First-principles data

At the HSE06 ΔSCF on r²SCAN geometries level, Ti_Hf-Al_Hf in monoclinic HfO2 in P2_1/c (charge -1, atom: Al with 6 O at 1.85 to 2.12 Å, part of the defect) (remark: such values missed their lab check, which had only other elements) shows an Al 2p core-level binding energy shift relative to substitutional Al on the Hf site in charge state -1 of 0.01 eV. According to r2SCAN meta-GGA, C off-centre on a vacant Ni site in NiSi in Pnma (MnP type structure, 96-site supercell) (remark: not checked against measurements) has a stabilization energy relative to C occupying Si's site, at the Si-rich limit of 0.79 eV and a site preference energy relative to interstitial C, in the Si-rich limit of 0.66 eV. At the PBE0-D3(BJ)//ωB97X-D3(BJ) level, the gas-phase dissociative electron attachment e⁻ + NbCl5(NMe3) → NbCl4(NMe3)⁻ + Cl (remark: not checked against measurements) shows a thermochemical onset at 0 K of 0.51 eV. According to r²SCAN+rVV10, a freestanding (100)-oriented film of rocksalt GaN (Fm-3m, 8 cation layers thick) ((2×2) surface cell of 36 Å², 3 H2O adsorbed per side) (remark: not checked against measurements; it may have no barrier to the lower form; sensitive to the arrangement of H; only metastable; the k-mesh can miss a band edge) has a two-surface average ionization energy (IE) of 4.81 eV, an electron affinity referenced to the mean vacuum level of the two surfaces of 3.33 eV and a calculated band-gap energy (counting any surface states) of 1.47 eV. At the DD-RSH-CAM level, the point defect Cl_i in monoclinic As2Se3 in P2_1/c (remark: the guest may have taken a host atom's site; this charge state isn't settled) shows a minimum Cl–As interatomic distance in charge state +3 of 2.23 Å. According to harmonic transition-state theory on RPBE//rev-vdW-DF2, CH2C* dissociation into CH2* and C* on the Al-terminated NiAl(100) surface has a log10(kf/s⁻¹) at 200 °C of -2.0, a log10(kf/s⁻¹) at 300 °C of 0.6, a log10(kf/s⁻¹) at 400 °C of 2.5 and a log10 of the reverse rate coefficient in s⁻¹ per surface site at 300 °C, for unit coverages of the reacting species of -7.0. According to r2SCAN meta-GGA, the point defect Si_O in MgZnO2 in Pmc2_1 (ordered alloy, substitution at a 2a site surrounded by 2 magnesium and 2 zinc atoms, on average 1.98 Å away) (remark: this charge state isn't settled) has a minimum Si–O interatomic distance in charge state 0 of 1.70 Å and a Si displacement from the ideal lattice site, charge state 0 of 2.16 Å. At the r²SCAN+rVV10 level, the reaction O-H* + ZrI4 → O-ZrI3* + HI (first ligand exchange) on hydroxylated α-Al2O3(0001), with 15.3 bridging OH per nm² (1.37 nm² supercell) shows a calculated initial band gap Eg of the thin slab with its surface states of 4.97 eV, a calculated thin-slab band gap including surface states at the transition state of 2.56 eV and a calculated E_LUMO − E_HOMO of the thin slab after the step (surface states counted, any volatile product removed) of 3.13 eV.